Computed values

Within GGA-PBEsol, TiMoN2 [P312] is found to have a lowest optical phonon at the zone centre (negative if imaginary) of 153.1 cm⁻¹, a resistivity from phonons at 300 K (in the basal plane) of 37.29 μΩ cm, a resistivity from phonons at 300 K (along c) of 72.00 μΩ cm, an electron-phonon coupling constant λ of 0.391 and an electrons' mean free path at 300 K of 5.103 nm.